Within PBEsol (partly with r2SCAN force constants) + T-matrix and Boltzmann transport, Cr on Ga's site in β-Ga2O3 in C2/m (octahedral Ga site, neutral, 3 unpaired electrons, 1e20 defects/cm³, averaged over directions) (remark: the same calculation in r2SCAN missed its lab check; leaves out scattering by the defect's spin or reorientation) is found to have a lattice thermal conductivity κL at 300 K for a boundary mean free path of 20 nm of 5.63 W m-1 K-1, a lattice thermal conductivity κL at 300 K for a boundary mean free path of 100 nm of 9.18 W m-1 K-1 and a lattice thermal conductivity κL at 300 K for a boundary mean free path of 1000 nm of 13.8 W m-1 K-1.